Computed values

An In atom (bonded to 5 O; 2.88 Å from the defect) at an O vacancy holding two H (charge 0; as two H on metals; the missing O was bonded to 3 In; nearest metals In at 1.8 Å, In at 2.3 Å, In at 2.4 Å, In at 3.1 Å and In at 3.3 Å) in amorphous In-Zn oxide (In:Zn = 5:1) was studied in LAK on r2SCAN geometries (remark: such values missed their lab check, which had only other elements; a learned potential made the glass), where its quadrupole coupling C_Q of ¹¹⁵In equals -246 MHz.
gaseous SiCl3(NiPr2) (name: trichloro(diisopropylamino)silane) was studied in G0W0@ωB97X-D3(BJ)//ωB97X-D3(BJ), where its binding energy of occupied level 7 (counted from the highest, with levels of like energy grouped) equals 12.5 eV, its binding energy of occupied level 8 (counted from the highest, with levels of like energy grouped) equals 12.6 eV, its binding energy of occupied level 9 (counted from the highest, with levels of like energy grouped) equals 12.8 eV, its binding energy of occupied level 10 (counted from the highest, with levels of like energy grouped) equals 13.0 eV, its binding energy of occupied level 11 (counted from the highest, with levels of like energy grouped) equals 13.9 eV and its binding energy of occupied level 12 (counted from the highest, with levels of like energy grouped) equals 14.4 eV.
the second transition state for Si–N bond breaking in aqueous silicon nitride etching by H2O with the aid of NH3 (cluster model Si(NHSiH3)(NH2)2-NHSiH3) (3 further explicit waters, etchant at 1 mol/L, associative path; at this point: 2 H transfers) was studied in B3LYP-D4/C-PCM, where its Si-N distance (bond to the leaving group) equals 1.782 Å and its magnitude of the imaginary frequency equals 801 cm-1.
The Mg(Si) defect in 3C-silicon carbide (μ_tot(q = +1) = 3 μB, μ_tot(q = 0) = 2 μB) was studied in hybrid DFT (HSE06) (remark: from an extrapolated curve; such barriers missed their lab check, and real ones can be far lower), where its classical capture barrier from the configuration-coordinate curves (electron capture at charge +1) equals 1.35 eV and its classical capture barrier from the configuration-coordinate curves (hole capture at charge 0) equals 0.02 eV.
An In atom (neighbours O at 2.09, 2.11, 2.16, 2.18, 2.22 and 2.29 Å; nearest metal Ga at 2.88 Å; 4.66 Å from the defect) at an O vacancy with one H 2.5 Å away (charge 0; as H on metal; the missing O was bonded to 1 In and 3 Ga; the metals nearest to the vacant site are Ga at 1.8 Å, Ga at 2.0 Å, Ga at 2.3 Å, In at 2.6 Å and Ga at 3.2 Å) in amorphous indium gallium oxide with an atomic In:Ga ratio of 1:2 was studied in HSE06 on r2SCAN geometries (remark: a learned potential made the glass; this form is never the stable one in HSE06), where its net s spin on the atom (in its PAW sphere) equals 0.002 electrons, its net p spin on the atom (in its PAW sphere) equals 0.001 electrons and its net d spin on the atom (in its PAW sphere) equals 0.000 electrons.
Within RPBE//rev-vdW-DF2, atomic Si adsorbed on Ni-terminated δ-Ni2Si(100) (axes b < a < c) precovered with 15.3 Si per nm² (simulation cell of 1.05 nm² in the surface plane) (remark: the same calculation in rev-vdW-DF2 missed its lab check on clean surfaces) is found to have a formation energy (against SiH4(g) and H2(g)) of 0.35 eV.
Within DFT (r2SCAN), ZnO (P63mc) (wurtzite structure, in compression along [10-10], other stresses relaxed) is found to have a lowest phonon frequency (over a small supercell's wavevectors without the translations, negative if imaginary, at 14% compressive strain) of 1.75 THz.
Within r2SCAN on r2SCAN+rVV10 geometries, an F atom (in F5W; bonded to W; accepting an H bond from O; one of 5 alike) of the adsorbed product of the step O-H* + WF6 → O-WF5* + HF on Si0.5Ge0.5(100) with Si–OH and Ge–H on every dimer, alternating sides along the dimer row (at a coverage of 0.82/nm²) (remark: one random arrangement of the alloy; the product may have lower forms; less sure, as electrons probably drifted into a level that the hole pulls down) is found to have a Bader charge of F (with the core hole, counting its charge) of 0.01 e and an adsorbate's gain of Bader electrons with the core hole (which overstates the charge transfer) of 0.34.
the reaction (CH3)3CNH2* → CH3C(CH2)(CH3)NH2* + H* on Ru(0001) precovered with 1.3 PhEt per nm² (1.59 nm² cell, PhEt: ethylbenzene) was studied in rev-vdW-DF2, where its C-H distance in the transition state (breaking bond) equals 1.53 Å, its magnitude of the transition state's imaginary frequency (rigid slab) equals 992 cm-1, its net Bader charge on the adsorbate in the transition state equals -0.11 e and its zero-point correction to the forward barrier equals -0.16 eV.
Within DFT (r2SCAN), a nearest-neighbor La(Sr)–V(O) pair in tetragonal STO (charge +3, on the O site with 2 Ti at 1.96 Å and 4 Sr at 2.67–2.85 Å) is found to have a Bader charge of O (mean over 2 atoms 2.1 Å from the defect's centre) of -1.31 e, a Bader charge of O (mean over 2 atoms 2.2 Å from the defect's centre) of -1.32 e, a Bader charge of Ti (mean over 2 atoms 2.5 Å from the defect's centre) of 2.21 e, a Bader charge of Sr (one atom 3.1 Å from the defect's centre) of 1.63 e, a Bader charge of Sr (one atom 3.2 Å from the defect's centre) of 1.63 e and a Bader charge of O (mean over 3 atoms 3.5 Å from the defect's centre) of -1.31 e.
Within HISS, a V_O–F complex near the m-HfO2(001)/a-SiO2 interface (defect depth 0.5 Å from interface 2, host m-HfO2) (remark: one site in one model; includes a wider rearrangement of the stack; not checked against measurements) is found to have a binding energy (positive if bound) relative to a free F atom (charge +1 before and after) of 6.54 eV, a binding energy (positive if bound) relative to a free F atom (charge -1 before and after) of 7.18 eV, a binding energy (positive if bound) relative to a free F atom (charge -2 before and after) of 7.65 eV, a binding energy (positive if bound) relative to a free F atom (Fermi level at the VBM of monoclinic HfO2) of 2.76 eV, a binding energy (positive if bound) relative to a free F atom (Fermi level at mid-gap of monoclinic HfO2) of 6.01 eV and a binding energy (positive if bound) relative to a free F atom (Fermi level at the CBM of monoclinic HfO2) of 7.65 eV.
Within HISS, F on O's site next to a vacancy of O in alpha-quartz SiO2 (P3221) (net spin 0 μB at charge +3 and 1 μB at charge +2, in a metastable form at charge +3) (remark: one charge is never the lowest (negative U); the pair isn't bound at some charges; an unsure charge correction; other motions may carry the capture; the carrier changes its orbital on the way; one vibration describes it poorly; such barriers missed their lab check, and real ones can be far lower) is found to have a Marcus capture barrier (electron capture at charge +3) of 1.48 eV.
Within transition-state theory on RPBE//r2SCAN+rVV10, the reaction MeOH → OMe* + H* (dissociative adsorption) on bare (110) face of rutile TiO2 (1.15 nm² slab cell) (remark: r2SCAN+rVV10 missed its lab check on barriers; sensitive to the slab's thickness) is found to have a log10 of the rate constant of crossing the barrier in s⁻¹ (from the adsorbed state, 100 °C) of 10.7, a log10 of the rate constant of crossing the barrier in s⁻¹ (from the adsorbed state, 200 °C) of 11.1, a log10 of the rate constant of crossing the barrier in s⁻¹ (from the adsorbed state, 300 °C) of 11.4 and a log10 of the rate constant of crossing the barrier in s⁻¹ (from the adsorbed state, 400 °C) of 11.5.
The ligand transfer F* + GeCl4 → Cl* + GeFCl3, which hands Cl to a top Ga atom (originally bonded to 5 F) on five-coordinate site of GaF3(01-12) (lateral cell area of 2.01 nm²) was studied in ωB97M-V//r2SCAN+rVV10 (remark: not checked against measurements), where its adsorption energy before reaction (negative if bound) equals -0.75 eV and its reaction energy (from the separated reactants to the adsorbed products, before desorption) equals -0.81 eV.
(Sr, Hf) co-substituted perovskite CaTiO3 (1 Sr on Ca sites and 1 Hf on Ti sites per 8 formula units) (one SQS supercell relaxed to zero stress, P1 symmetry, pseudocubic a ≤ b ≤ c) was studied in r2SCAN+rVV10 (remark: not checked against measurements; the perovskite cell's tilts and polarity may come from its cation order; the cell is polar, so this may be a frozen ferroelectric's response; includes local shifts around the defects), where its ionic polarization from formal charges equals 10.4 μC/cm².
the gas-phase protolysis Hf(N(CH3)2)3Cp + HI → Hf(N(CH3)2)3I + CpH was studied in PW6B95-D3(BJ)//ωB97X-D3(BJ) (remark: the same calculation in ωB97M-V missed its lab check on transition metals' reaction enthalpies), where its reaction enthalpy at 298 K equals -25.6 kJ/mol.
Within optB88-vdW//rev-vdW-DF2, the reaction Rh(acac)3* → Rh(CH3C(O)CHC(CH2)O)(acac)2* + H* on Rh(211) precovered with 5.6 CO per nm² (1.78 nm² cell, acac: acetylacetonate) (remark: the same calculation in rev-vdW-DF2 missed its lab check on clean surfaces' barriers; any barrier to entering the layer is left out) is found to have an energy of the transition state relative to the gas-phase reactant of -2.02 eV.
Within hybrid DFT (HSE06), the Na(i) defect in α-niobium dioxide (I41/a, tetragonal) is found to have a distance from the Na atom to its nearest neighbour, O (charge +1) of 2.02 Å and a distance from the Na atom to its nearest neighbour, O (charge 0) of 2.02 Å.
Within r2SCAN molecular dynamics, the recoil ejection of B from the surface of unsupported monolayer h-BN (cell 4.06 nm², 0 K, highest B in the slab (3 B-N bonds to the surface) recoiling with 20.46 eV at 50° from the outward normal, azimuth random and open, single trajectory) is found to have a rise of the B (at 82.53 fs) of 3.52 Å.
Within TASK on r2SCAN geometries, anatase TiO2 (I41/amd) with a 1.56% Ge fraction on the Ti sublattice (4.6×10²⁰ cm⁻³) (neutral dopants in a periodic supercell, undoped r2SCAN lattice parameters, without SOC) (remark: not checked against measurements) is found to have a shift of the valence band edge on doping (aligned at the host's cores) of 0.002 eV, a spectral weight kept by the valence band edge of 100 %, a share of the valence band edge on Ge of 0.0 %, a shift of the conduction band edge on doping (aligned at the host's cores) of 0.023 eV, a spectral weight kept by the conduction band edge of 98 % and a share of the conduction band edge on Ge of 0.0 %.
Within r2SCAN+rVV10, one NH3 molecule in GeO2 in the amorphous state (at one cell's bottleneck, in a ring of 11 Ge and 11 O atoms, centred 2.21 Å from the nearest atom of the undisturbed glass, closest contact H to O 1.84 Å, at the transition state) (remark: a learned potential made the glass; a lower path may be missing) is found to have a Bader charge of the molecule of 0.06 e, a longest bond length in the molecule of 1.020 Å, a largest displacement of an atom of the glass of 0.50 Å and a strain energy of the glass of 0.68 eV.
Within HSE06 on r2SCAN geometries, a Ga atom (neighbours O at 1.85, 1.87, 2.15 and 2.16 Å; H at 1.58 Å; nearest metal In at 3.29 Å; 1.58 Å from the defect) at an O vacancy holding two H (charge +2; as one H on metal and a hydroxyl; the missing O was bonded to 2 In and 2 Ga; nearest metals Ga at 1.9 Å, Ga at 2.4 Å, In at 2.5 Å, In at 3.0 Å and In at 3.4 Å) in amorphous In-Ga-Zn oxide (In:Ga:Zn = 2:3:1) (remark: such values missed their lab check; a learned potential made the glass; the sign means little, as η is near 1) is found to have a quadrupole coupling C_Q of ⁷¹Ga of 28.6 MHz and a field-gradient asymmetry η of 0.98.
Within HSE06 on r2SCAN geometries, an O atom (bonded to 1 In and 3 Zn; 2.85 Å from the defect) at an O vacancy holding one H (charge -1; as H on metal; the missing O was bonded to 1 In and 3 Zn; nearest metals Zn at 1.9 Å, Zn at 2.1 Å, Zn at 2.1 Å, In at 2.2 Å and Zn at 3.1 Å) in amorphous In-Zn oxide (In:Zn = 1:3) (remark: such values missed their lab check; a learned potential made the glass; it may ionize in a larger cell; metals trap two of the electrons, and in HSE06 such forms are almost never as stable as charge +1) is found to have a quadrupole coupling C_Q of ¹⁷O of 2.74 MHz.
a free-standing (0001) film of 7 cation layers cut from wurtzite (P63mc) GaN (2×2 cell, with 3 × (OH⁻ added on the positive face and H⁺ added on the negative face), doped with 1 In for Ga per 35 Å² cell, dopants in the outermost cation layer at the polarization's positive face) was studied in LDA on r2SCAN+rVV10 geometries (remark: not checked against measurements; sensitive to the arrangement of H), where its change on doping in the vacuum-level step (polarization's positive face minus polarization's negative face) equals 0.10 eV.
Within HSE06 on r2SCAN geometries, an In atom (with a share of the trapped electrons; neighbours O at 2.25, 2.30, 2.31, 2.34 and 2.44 Å; nearest metal In at 3.09 Å; 3.0 Å from the defect) at interstitial H (charge -1; as a hydroxyl; nearest metals Ga at 2.5 Å, In at 2.7 Å, In at 2.9 Å, In at 2.9 Å and In at 3.0 Å) in In-Ga-Zn oxide (amorphous, 3:2:1 metal atomic ratio) (remark: such values missed their lab check, which had only other elements; a learned potential made the glass; it may ionize in a larger cell; metals trap two of the electrons, and in HSE06 such forms are almost never as stable as charge +1; includes a lasting rearrangement of the glass) is found to have a quadrupole coupling C_Q of ¹¹⁵In of -217 MHz and a field-gradient asymmetry η of 0.76.
Within ωB97M-V//ωB97X-D3(BJ), the product complex of the gas-phase ligand exchange Ta((CH3)3CN)(N(CH3)2)3 + SiH2I2 → Ta((CH3)3CN)(N(CH3)2)2I + SiH2IN(CH3)2 (singlet) (remark: not checked against measurements) is found to have an enthalpy at 298 K relative to the separated reactants of -155.4 kJ/mol.
Within ωB97M-V/C-PCM//B3LYP-D4, HF2⁻-mediated Ge–O bond scission in the GeO2 model cluster Ge(OGeH3)2(OH)-OGeH3 in water (1 M etchant, 3 more waters treated explicitly, associative channel) (remark: this method missed its lab check) is found to have a Gibbs energy barrier at 25 °C (largest rise from the reactants or any minimum reached first) of 33.9 kJ/mol and a log10 of the Eyring rate per bond in s⁻¹ (25 °C, 1 mol/L of etchant) of 6.9.
SiH3Cl* dissociation into SiH2Cl* and H* on the Si-terminated (112) surface of tetragonal MoSi2 with 16.9 preadsorbed F atoms per nm² (simulation cell of 1.24 nm² in the surface plane) was studied in harmonic transition-state theory on rev-vdW-DF2 (remark: this method missed its lab check on clean surfaces' barriers; the surface itself rearranges; the layer has a lower arrangement that the search missed; the layer rearranges into a higher form than its reference, and a lower one may exist; may include a further rebuilding of the surface), where its log10 of the forward rate constant in s⁻¹ (200 °C) equals -8.0, its log10 of the forward rate constant in s⁻¹ (300 °C) equals -4.7 and its log10 of the forward rate constant in s⁻¹ (400 °C) equals -2.3.
gaseous PGMEA (name: 1-methoxy-2-propyl acetate) was studied in G0W0@ωB97X-D3(BJ)//ωB97X-D3(BJ), where its binding energy of occupied level 13 (counted from the highest, with levels of like energy grouped) equals 16.0 eV, its binding energy of occupied level 14 (counted from the highest, with levels of like energy grouped) equals 16.3 eV, its binding energy of occupied level 15 (counted from the highest, with levels of like energy grouped) equals 16.7 eV, its binding energy of occupied level 16 (counted from the highest, with levels of like energy grouped) equals 16.8 eV, its binding energy of occupied level 17 (counted from the highest, with levels of like energy grouped) equals 17.1 eV and its binding energy of occupied level 18 (counted from the highest, with levels of like energy grouped) equals 18.8 eV.
the reaction SiH2I2* → SiHI2* + H* on Si-terminated CoSi2(111) precovered with 6.3 I per nm² (1.12 nm² cell) was studied in RPBE//rev-vdW-DF2 (remark: the layer rearranges into a lower form than its reference; the layer has a lower arrangement that the search missed), where its reverse activation barrier from the separately adsorbed products equals 0.80 eV.
Re (rhenium) (P63/mmc, hexagonal) ([0001] tensile deformation with full transverse and shear relaxation) was studied in DFT (r2SCAN) (remark: in r2SCAN the structure is unstable, or nearly so, even before it's strained), where its volume change (at 15% tensile strain) equals 9.2 %, its volume change (at 17.5% tensile strain) equals 10.9 %, its volume change (at 20% tensile strain) equals 12.5 %, its volume change (at 22.5% tensile strain) equals 14.1 % and its volume change (at 25% tensile strain) equals 15.7 %.
Within RPBE//rev-vdW-DF2, the surface reaction CH3OH_ads → CH2OH_ads + H_ads on Mo(321) with 6.3 × 10¹⁴ cm⁻² of preadsorbed Br (simulation cell of 1.11 nm² in the surface plane) (remark: the layer rearranges into a higher form than its reference, and a lower one may exist) is found to have an activation barrier from the adsorbed reactant of 1.13 eV, a reverse activation barrier from the separately adsorbed products of 0.81 eV and an energy of the transition state less that on the clean surface, both relative to the gas of 0.81 eV.